Simulation summary

The reaction MoCl5 → MoCl4* + Cl* at a full inhibitor layer of phenol (bound by phenol + OH* → C6H5O* + H2O; 3.6 per nm²), less one molecule per cell, on a-Al<sub>2</sub>O<sub>3</sub> with an OH site density of 7.2 sites/nm² (lateral cell area 1.11 nm², under 10 Pa of gas) was studied in transition-state theory on r²SCAN+rVV10 (remark: not checked against measurements; from a constrained structure, not a true saddle; one patch of a glass that a learned potential made; the product can fall back, so it assumes a further step that takes 1 s; the slab has a lower form; with estimated vibrations), where its log₁₀ of the net reaction rate per surface site (s⁻¹) at 250 °C, side reactions ignored equals -11.1, its log₁₀ of the net reaction rate per surface site (s⁻¹) at 400 °C, side reactions ignored equals -11.7 and its log₁₀ of the net reaction rate per surface site (s⁻¹) at 550 °C, side reactions ignored equals -12.1.
Within transition-state theory on optB88-vdW//r²SCAN+rVV10, the reaction [C5H7O2]* + RuCp2 → C5H5* + [C5H7O2]Ru(C5H5) (RuCp2 = bis(cyclopentadienyl)ruthenium) at a full inhibitor layer of acetylacetone (enol) (bound by Hacac + NH2* → C5H7O2* + NH3; 3.4 per nm²), less one molecule per cell, on amorphous Si<sub>3</sub>N<sub>4</sub> film surface with NH<sub>2</sub> and NH site densities of 4.3 and 4.3 nm⁻², respectively (lateral cell area 1.16 nm², under 10 Pa of gas) (remark: not checked against measurements; from a constrained structure, not a true saddle; its edge-sharing tetrahedra may be unusually reactive; one patch of a glass that a learned potential made; the final products' energy is unknown; the slab has a lower form; with estimated vibrations) is found to have a log₁₀ of the net reaction rate per surface site (s⁻¹) at 150 °C, side reactions ignored of -56.3, a log₁₀ of the net reaction rate per surface site (s⁻¹) at 250 °C, side reactions ignored of -45.7 and a log₁₀ of the net reaction rate per surface site (s⁻¹) at 350 °C, side reactions ignored of -38.4.
The reaction MoCl5 → MoCl4* + Cl* at a full inhibitor layer of butylphosphonic acid (bound by BuPO3H2 → PC4H10O3* + ½ H2; 5.4 per nm²) on clean (110) surface of tungsten (lateral cell area 1.48 nm², under 10 Pa of gas) was studied in transition-state theory on r²SCAN+rVV10 (remark: not checked against measurements; a by-product's leaving isn't counted; a product has no bond to the surface, and might desorb; an unconfirmed saddle; each molecule is taken to wait as the bound ion; other bonds change too; the adsorbed precursor is ionized, so this holds only at about one per cell; the product can fall back, so it assumes a further step that takes 1 s; with estimated vibrations), where its log₁₀ of the net reaction rate per surface site (s⁻¹) at 250 °C, side reactions ignored equals -5.2, its log₁₀ of the net reaction rate per surface site (s⁻¹) at 400 °C, side reactions ignored equals -4.2 and its log₁₀ of the net reaction rate per surface site (s⁻¹) at 550 °C, side reactions ignored equals -4.6.
The reaction O-H* + Si3H8 → O-SiH2(SiH3)* + SiH4 on a-SiO<sub>2</sub> with an OH site density of 4.1 sites/nm² (lateral cell area 1.45 nm², under 10 Pa of gas) was studied in transition-state theory on r²SCAN+rVV10 (remark: this method missed its lab check on sticking probabilities; one patch of a glass that a learned potential made; the slab has a lower form; with estimated vibrations), where its log₁₀ of the net reaction rate per surface site (s⁻¹) at 150 °C, side reactions ignored equals -15.5, its log₁₀ of the net reaction rate per surface site (s⁻¹) at 250 °C, side reactions ignored equals -12.8, its log₁₀ of the net reaction rate per surface site (s⁻¹) at 350 °C, side reactions ignored equals -11.0 and its log₁₀ of the net reaction rate per surface site (s⁻¹) at 450 °C, side reactions ignored equals -9.6.
The reaction [CH3O3S]* + Hf(NMe2)4 → NMe2* + [CH3O3S]Hf(NMe2)3* (Hf(NMe2)4 = tetrakis(dimethylamido)hafnium) at a full inhibitor layer of methanesulfonic acid (bound by MeSO3H + OH* → CH3SO3* + H2O; 4.2 per nm²), less one molecule per cell, on amorphous HfO2 with 6.7 OH per nm² (1.19 nm² cell, gas at 10 Pa) was studied in transition-state theory on optB88-vdW//r²SCAN+rVV10 (remark: not checked against measurements; from a constrained structure, not a true saddle; in the adsorbed product the ligand only bridges to the surface; one patch of a glass that a learned potential made; the product can fall back, so it assumes a further step that takes 1 s; the reference layer relaxed to a lower form; with estimated vibrations), where its log₁₀ of the net reaction rate per surface site (s⁻¹) at 150 °C, side reactions ignored equals -13.7, its log₁₀ of the net reaction rate per surface site (s⁻¹) at 250 °C, side reactions ignored equals -15.0 and its log₁₀ of the net reaction rate per surface site (s⁻¹) at 350 °C, side reactions ignored equals -16.0.
The reaction Hf(NMe2)4 → C8H23HfN4* + H* (by C-H scission; Hf(NMe2)4 = tetrakis(dimethylamido)hafnium) at a full inhibitor layer of aniline (bound by aniline → C6H6N* + ½ H2; 1.9 per nm²) on clean (0001) surface of ruthenium (lateral cell area 1.57 nm², under 10 Pa of gas) was studied in transition-state theory on r²SCAN+rVV10 (remark: not checked against measurements; assumes that the H is carried off; with estimated vibrations), where its log₁₀ of the net reaction rate per surface site (s⁻¹) at 150 °C, side reactions ignored equals 3.8, its log₁₀ of the net reaction rate per surface site (s⁻¹) at 250 °C, side reactions ignored equals 1.9 and its log₁₀ of the net reaction rate per surface site (s⁻¹) at 350 °C, side reactions ignored equals 0.6.